Computed values

| crystal | symmetry | system | functional | near-Fermi-level density of states (DOS, window half-width ≈ 0.4 eV) [states/eV per atom] |
|---|---|---|---|---|
| titanium molybdenum niobium selenide (TiMo$_2$NbSe$_8$) | #25 | P$_\text{Se}$ defect (next to 1 Mo and 2 Ti), site fraction 1/16 | rev-vdW-DF2 | 0.487 |